Calculated properties

vanadium oxide (VO) [Pmmn] was studied in Boltzmann equation in r²SCAN+U (remark: without scattering by spins), where its ratio of maximum to minimum directional lattice thermal conductivity at room temperature from the Boltzmann transport equation with r2SCAN+U equals 1.32, its lattice thermal conductivity along the least conductive direction at room temperature (BTE, r2SCAN+U) equals 55.59 W/m·K and its mean phonon thermal conductivity κ_ph at room temperature calculated using r2SCAN with a Hubbard U correction equals 64.0 W/m·K.

Cs5Tl3Ni8Cr12O48 [R3] was studied in Boltzmann equation in r²SCAN+U (remark: without scattering by spins), where its ratio of maximum to minimum directional lattice thermal conductivity at room temperature from the Boltzmann transport equation with r2SCAN+U equals 1.01, its lattice thermal conductivity along the least conductive direction at room temperature (BTE, r2SCAN+U) equals 0.75 W/m·K and its r2SCAN+U BTE lattice thermal conductivity κ_lat at room temperature, averaged over x, y and z equals 0.76 W/m·K.

Measurements on TiO (cubic NaCl type, Fm-3m) find a thermal conductivity of 11 W/(m K). Within Boltzmann equation in r²SCAN+U, monoclinic TiO [C2/m] (remark: without scattering by electrons or spins) is found to have a ratio of maximum to minimum directional lattice thermal conductivity at room temperature from the Boltzmann transport equation with r2SCAN+U of 1.23, a lattice thermal conductivity along the least conductive direction at room temperature (BTE, r2SCAN+U) of 18.60 W/m·K and a mean phonon thermal conductivity κ_ph at room temperature calculated using r2SCAN with a Hubbard U correction of 21.14 W/m·K.

manganese iron oxide (MnFe3O5) [Cmcm] was studied in Boltzmann equation in r²SCAN+U (remark: without scattering by spins), where its ratio of maximum to minimum directional lattice thermal conductivity at room temperature from the Boltzmann transport equation with r2SCAN+U equals 1.86, its lattice thermal conductivity along the least conductive direction at room temperature (BTE, r2SCAN+U) equals 3.74 W/m·K and its mean phonon thermal conductivity κ_ph at room temperature calculated using r2SCAN with a Hubbard U correction equals 5.10 W/m·K.

Within Boltzmann equation in r²SCAN+U, magnesium vanadium oxide (Mg3VO4) [Pm-3m] (temperature: 300) (remark: without scattering by spins) is found to have a ratio of maximum to minimum directional lattice thermal conductivity at room temperature from the Boltzmann transport equation with r2SCAN+U of 1.00.

MgNiO2 [P42/mmc] was studied in Boltzmann equation in r²SCAN+U (remark: without scattering by spins), where its ratio of maximum to minimum directional lattice thermal conductivity at room temperature from the Boltzmann transport equation with r2SCAN+U equals 1.03, its lattice thermal conductivity along the least conductive direction at room temperature (BTE, r2SCAN+U) equals 39.55 W/m·K, its r2SCAN+U BTE lattice thermal conductivity κ_lat at room temperature, averaged over x, y and z equals 39.89 W/m·K and its mean phonon thermal conductivity κ_ph at room temperature and 20 nm grain size calculated using r2SCAN with a Hubbard U correction equals 7.2 W/m·K.

Within Boltzmann equation in r²SCAN+U, Cu4O3 [I41/amd] (remark: without scattering by spins) is found to have a ratio of maximum to minimum directional lattice thermal conductivity at room temperature from the Boltzmann transport equation with r2SCAN+U of 1.36, a lattice thermal conductivity along the least conductive direction at room temperature (BTE, r2SCAN+U) of 12.51 W/m·K and a mean phonon thermal conductivity κ_ph at room temperature calculated using r2SCAN with a Hubbard U correction of 15.5 W/m·K.

Fe8O9 [P-1] was studied in Boltzmann equation in r²SCAN+U (remark: without scattering by spins), where its ratio of maximum to minimum directional lattice thermal conductivity at room temperature from the Boltzmann transport equation with r2SCAN+U equals 1.17, its lattice thermal conductivity along the least conductive direction at room temperature (BTE, r2SCAN+U) equals 3.77 W/m·K and its r2SCAN+U BTE lattice thermal conductivity κ_lat at room temperature, averaged over x, y and z equals 4.10 W/m·K.

scandium tungsten oxide (ScWO4) [Cmmm] was studied in Boltzmann equation in r²SCAN+U (remark: without scattering by spins), where its ratio of maximum to minimum directional lattice thermal conductivity at room temperature from the Boltzmann transport equation with r2SCAN+U equals 2.26, its lattice thermal conductivity along the least conductive direction at room temperature (BTE, r2SCAN+U) equals 14.08 W/m·K and its mean phonon thermal conductivity κ_ph at room temperature calculated using r2SCAN with a Hubbard U correction equals 20.7 W/m·K.

titanium vanadium oxide (TiV3O8) [P1] was studied in Boltzmann equation in r²SCAN+U (remark: without scattering by spins), where its ratio of maximum to minimum directional lattice thermal conductivity at room temperature from the Boltzmann transport equation with r2SCAN+U equals 1.31, its lattice thermal conductivity along the least conductive direction at room temperature (BTE, r2SCAN+U) equals 6.25 W/m·K and its mean phonon thermal conductivity κ_ph at room temperature calculated using r2SCAN with a Hubbard U correction equals 7.06 W/m·K.

copper nickel oxide (Cu2NiO3) [Pmmn] was studied in Boltzmann equation in r²SCAN+U (remark: without scattering by spins), where its ratio of maximum to minimum directional lattice thermal conductivity at room temperature from the Boltzmann transport equation with r2SCAN+U equals 1.63, its lattice thermal conductivity along the least conductive direction at room temperature (BTE, r2SCAN+U) equals 15.59 W/m·K and its mean phonon thermal conductivity κ_ph at room temperature calculated using r2SCAN with a Hubbard U correction equals 20.4 W/m·K.

Tm2Cu(SO4)2(TeO3)2 [P-1] was studied in Boltzmann equation in r²SCAN+U (remark: without scattering by spins), where its ratio of maximum to minimum directional lattice thermal conductivity at room temperature from the Boltzmann transport equation with r2SCAN+U equals 1.66, its lattice thermal conductivity along the least conductive direction at room temperature (BTE, r2SCAN+U) equals 1.49 W/m·K and its mean phonon thermal conductivity κ_ph at room temperature calculated using r2SCAN with a Hubbard U correction equals 2.00 W/m·K.

GdTiO3 [Pnma] was studied in Boltzmann equation in r²SCAN+U (remark: without scattering by spins), where its ratio of maximum to minimum directional lattice thermal conductivity at room temperature from the Boltzmann transport equation with r2SCAN+U equals 1.08, its lattice thermal conductivity along the least conductive direction at room temperature (BTE, r2SCAN+U) equals 6.32 W/m·K and its r2SCAN+U BTE lattice thermal conductivity κ_lat at room temperature, averaged over x, y and z equals 6.52 W/m·K.

Within Boltzmann equation in r²SCAN+U, CrHfSbO6 [P2_1/c] (remark: without scattering by spins) is found to have a ratio of maximum to minimum directional lattice thermal conductivity at room temperature from the Boltzmann transport equation with r2SCAN+U of 1.15, a r2SCAN+U phonon thermal conductivity at room temperature in the direction of poorest heat conduction of 9.20 W/m·K and a r2SCAN+U BTE lattice thermal conductivity κ_lat at room temperature, averaged over x, y and z of 9.86 W/m·K.

nickel tantalum oxide (Ni4Ta2O9) [P-3c1] was studied in Boltzmann equation in r²SCAN+U (remark: without scattering by spins), where its ratio of maximum to minimum directional lattice thermal conductivity at room temperature from the Boltzmann transport equation with r2SCAN+U equals 1.01, its lattice thermal conductivity along the least conductive direction at room temperature (BTE, r2SCAN+U) equals 8.11 W/m·K and its r2SCAN+U BTE lattice thermal conductivity κ_lat at room temperature, averaged over x, y and z equals 8.17 W/m·K.

Within Boltzmann equation in r²SCAN+U, LiNiCr(PO4)2 [Pc] (remark: without scattering by spins) is found to have a ratio of maximum to minimum directional lattice thermal conductivity at room temperature from the Boltzmann transport equation with r2SCAN+U of 1.26, a lattice thermal conductivity along the least conductive direction at room temperature (BTE, r2SCAN+U) of 6.90 W/m·K and a mean phonon thermal conductivity κ_ph at room temperature calculated using r2SCAN with a Hubbard U correction of 7.70 W/m·K.